Calculated properties

trigonal titanium molybdenum tantalum oxide (TiMoTaO6) [P-31c], +3% uniaxial strain parallel to [11-20] by DFT-PBEsol => computed band gap 0.0 eV
orthorhombic GeSiO4 [Fdd2], +1.5% uniaxial strain parallel to [001] by MS0 => computed band gap 5.0 eV
trigonal tin nickel fluoride (Sn2NiF6) [P-3], spins antiparallel between neighbouring (0001) planes by B3LYP => maximum local spin moment 1.770 μ_B
rhombohedral lead zinc telluride (PbZn4Te5) [R-3m], external pressure of 4 GPa by DFT-PBEsol => V/N 23 Å3/atom
Sn3Ge2Si7 [P3m1], +2% biaxial strain in the (11-20) plane, other dimensions held by DFT-PBEsol => ΔE vs. the undeformed cell 9.550 meV atom⁻¹, average in-plane stress (tensile positive) 3.110 GPa
monoclinic cobalt titanium vanadium oxide (CoTiVO4) [Cm] by DFT-r2SCAN => net spin moment 0.0 μB/atom
monoclinic SnGeSTe [Pm], +3% [010] uniaxial strain, lateral dimensions fixed by vdW-DF-C09 => electron band mass 0.25 m₀
tetragonal Sc-Nb-Al compound ScNb2Al4 [I4/mmm], with the lattice vectors of LuNb2Al4 by DFT-PBEsol => average nearest-neighbour interatomic distance 2.721 Å, avg. NN distance at the Sc site (20 neighbors) 3.367 Å
monoclinic Cu2Cr2SbS6 [C2/m], magnetic configuration: parallel by DFT-HSE06 => net spin moment 0.5 μB/atom
La3CuSnSe7 [P63] by DFT-r2SCAN => computed band gap 1.6 eV
triclinic C8H6N2O2Se4 [P-1], external pressure of 1.5 GPa by DFT-r2SCAN => direction-averaged hole mass mh (harmonic mean) 0.337 m₀
orthorhombic cadmium indium bromide (CdInBr3) [Pnma], with the lattice vectors of MgInBr3 by DFT (LDA) => computed minimum vertical band gap 1.788 eV
Co2Ga2Se5 [P-3m1], at 3 GPa by HSE06+SOC => net spin moment 0.2 μB/atom
triclinic C16H4Cl4N4 [P-1], external pressure of 0.5 GPa by rVV10 (remark: doubtful) => direction-averaged hole mass mh (harmonic mean) 1.267 m₀
tetragonal Ge2SSe [P4/mmm] by DFT-PBEsol => polycrystalline shear modulus in the Voigt-Reuss-Hill approximation 50.47 GPa, E_VRH 122.0 GPa, single-crystal elastic constant C11 134.5 GPa, single-crystal elastic constant C12 68.30 GPa, single-crystal elastic constant C13 7.32 GPa, single-crystal elastic constant C33 194.6 GPa
C10H14O4Pt [P-1], at 4 GPa by optB88-vdW (remark: doubtful) => electron band mass 2.34 m₀
monoclinic Dy2Si2O7 [C2/m] by DFT-PBEsol => maximum local spin moment 4.838 μ_B
FeTi2S4 [F-43m] by DFT-PBEsol => density of states within about 0.4 eV of the Fermi energy 0.877 states/eV per atom, maximum local spin moment 2.431 μ_B
orthorhombic Co-Rh-Pt compound Co3Rh3Pt2 [Pmm2], with the lattice vectors of Fe3Co3Pt2 by DFT-PBEsol => average nearest-neighbour interatomic distance 2.534 Å, avg. NN distance at the Rh site (12 neighbors) 2.569 Å
tetragonal barium lutetium iron oxide (BaLuFe2O5) [P4/mmm] by DFT-PBEsol => formation energy -2.3 eV per atom
orthorhombic Al3Cu3Ni3NbTi2 [Imm2], external pressure of 15 GPa by DFT-r2SCAN => density of states within about 0.4 eV of the Fermi energy 0.319 states/eV per atom
FeRhCo2 [P4/mmm] by TPSS => net spin moment 1.7 μB/atom
RbKCuP [P21/m] by DFT-HSE06 => electron band mass 0.43 m₀
Sr2AuO2I [R-3m], on the lattice of Ba2AuO2I by MACE-MPA-0 (machine-learned potential) => polycrystalline shear modulus in the Voigt-Reuss-Hill approximation 8.74 GPa, E_VRH 22.91 GPa, single-crystal elastic constant C11 38.65 GPa, single-crystal elastic constant C12 12.10 GPa, single-crystal elastic constant C13 8.15 GPa, single-crystal elastic constant C33 47.37 GPa
monoclinic gold chloride (AuCl3) [P21/c] by M08-HX => computed band gap 5.0 eV
trigonal Ti-Ir-Co compound Ti3IrCo2 [P-3m1] by DFT-r2SCAN (remark: doubtful: it includes the strain energy of another functional's geometry) => formation energy -0.6 eV per atom
tetragonal vanadium chromium telluride (V4CrTe4) [I4/m] by DFT-PBEsol => V/N 19 Å3/atom
rhombohedral V-Mo compound V9Mo4 [R-3m] by PET-OMat-S (machine-learned potential) => lowest Γ-point phonon frequency excluding acoustic modes (imaginary reported as negative) 81.64 1/cm
orthorhombic molybdenum platinum silicide (MoPtSi) [Cmmm] by SevenNet-l3i5 (machine-learned potential) (remark: doubtful: it relaxed to a cell whose proportions differ from the given one's by over 8%) => polycrystalline shear modulus in the Voigt-Reuss-Hill approximation 52.13 GPa, E_VRH 144.9 GPa, Poisson's ratio (Hill) 0.390, polycrystalline P-wave velocity 4.897 km/s, transverse sound velocity vt of the polycrystalline aggregate 2.079 km/s, Debye temperature from elastic constants 286.0 K
Al3Ga3Sb4As2 [P3m1] by DFT-PBEsol => lowest Γ-point phonon frequency excluding acoustic modes (imaginary reported as negative) 30.62 1/cm
Zr3B2 [P4/mbm] by PET-OMat-S (machine-learned potential) => polycrystalline shear modulus in the Voigt-Reuss-Hill approximation 63.68 GPa, E_VRH 165.2 GPa, single-crystal elastic constant C11 232.0 GPa, single-crystal elastic constant C12 95.42 GPa, single-crystal elastic constant C13 95.47 GPa, single-crystal elastic constant C33 191.3 GPa
orthorhombic rhodium gallium oxide (RhGa2O6) [Pnnm] by DFT-PBEsol => formation energy -1.2 eV per atom